Q: What does vdW-DF-cx give for a neutral indium interstitial (In_{i}) in tetragonal ordered La7In0.5Al0.5 [P4/mmm, #123] (relative to the pure elements, supercell of 32 atoms) (remark: doubtful: it includes the strain energy of another functional's geometry)?
A: The formation enthalpy is 0.38 eV.